{"compound": "GaIn7O12", "space_group": "C2/c", "system": "v_O^×, O-rich growth conditions", "method": "DFT-r2SCAN", "ΔEf [eV]": 4.01}
{"compound": "Li7N6YZr2", "space_group": "P-31m", "system": "v_N^×, N-rich growth conditions", "method": "DFT-r2SCAN", "ΔEf [eV]": 4.18}
{"compound": "51R-carborundum", "system": "v_Si^×, Si-rich growth conditions", "method": "DFT-r2SCAN", "ΔEf [eV]": 7.56}
{"compound": "La3TbAu2As4", "space_group": "R-3m", "system": "neutral Tb vacancy, Tb-rich", "method": "DFT-r2SCAN", "ΔEf [eV]": 4.96}
{"compound": "As2SSr4", "space_group": "I-42d", "system": "v_S^×, S-rich growth conditions", "method": "r²SCAN+rVV10", "ΔEf [eV]": 5.14}
{"compound": "InSn2Bi", "space_group": "Pmmn", "system": "neutral In vacancy, In-rich", "method": "r²SCAN+rVV10", "ΔEf [eV]": 0.55}
{"compound": "Lu7O48SbSnW11", "space_group": "P1", "system": "v_O^×, O-rich growth conditions", "method": "DFT-r2SCAN", "ΔEf [eV]": 2.18}
{"compound": "germanium monoselenide", "space_group": "Pmn21", "system": "v_Se^×, Se-rich growth conditions", "method": "r²SCAN+D4", "ΔEf [eV]": 2.34}
{"compound": "Al2NiO6Ti", "space_group": "R3", "system": "v_O^×, O-rich growth conditions", "method": "r²SCAN+U", "ΔEf [eV]": 6.17}
{"compound": "AsCdK", "space_group": "P4/nmm", "system": "v_Cd^×, Cd-rich growth conditions", "method": "r²SCAN+rVV10", "ΔEf [eV]": 1.64}
{"compound": "Ag3GaSc4", "space_group": "P4/mmm", "system": "v_Ga^×, Ga-rich growth conditions", "method": "DFT-r2SCAN", "ΔEf [eV]": 2.36}
{"compound": "Hf8Si15Ti25", "space_group": "I422", "system": "v_Ti^×, Ti-rich growth conditions", "method": "DFT-r2SCAN", "ΔEf [eV]": -0.57}
{"compound": "Ag4Ir6O19", "space_group": "Imm2", "system": "v_O^×, O-rich growth conditions", "method": "DFT-r2SCAN", "ΔEf [eV]": 0.44}
{"compound": "GeTe3", "space_group": "Pmm2", "system": "v_Ge^×, Ge-rich growth conditions", "method": "r²SCAN+rVV10", "ΔEf [eV]": -0.04}
{"compound": "LiLuO2", "space_group": "I41/amd", "system": "v_O^×, O-rich growth conditions", "method": "DFT-r2SCAN", "ΔEf [eV]": 6.98}
{"compound": "Cd7Pt3", "space_group": "I4/mmm", "system": "v_Pt^×, Pt-rich growth conditions", "method": "DFT-r2SCAN", "ΔEf [eV]": 0.92}